Simulation summary

unmodified gold (111), ordered monolayer of the carboxylic acid C7HF5O2 (R-COOH → RCOO* + ½ H2, R = pentafluorophenyl), packing density 3.43 molecules/nm², 2 per supercell by rev-vdW-DF2 (remark: this kind of calculation missed its lab check; such tilts were far too large; without the herringbone reconstruction) => average chain tilt angle with respect to the surface normal 5.5 °
uncovered (110) surface of TiO2 with the rutile structure, ordered monolayer of the sulfonic acid C4H10O3S (R-SO3H → RSO3* + H*, R = butyl, H* on a surface anion), packing density 5.23 molecules/nm², 2 per supercell by rev-vdW-DF2 (remark: this kind of calculation missed its lab check; sensitive to the slab's thickness; such tilts were far too large; not every molecule is bonded to the surface; protons moved, so the layer isn't quite the equation's product) => average chain tilt angle with respect to the surface normal 22.5 °
bare AlN(10-10), ordered monolayer of C6H6O (R-OH → RO* + H*, R = phenyl, H* on a surface anion), 4.32 molecules per nm², 2 per cell by rev-vdW-DF2 (remark: this kind of calculation missed its lab check; such tilts were far too large) => average chain tilt angle with respect to the surface normal 38 °
bare monoclinic WO3(001), ordered monolayer of the carboxylic acid C7HF5O2 (R-COOH → RCOO* + H*, R = pentafluorophenyl, H* on a surface anion), 3.69 molecules per nm², 2 per cell by rev-vdW-DF2 (remark: this kind of calculation missed its lab check; such tilts were far too large; protons moved, so the layer isn't quite the equation's product) => average chain tilt angle with respect to the surface normal 24.5 °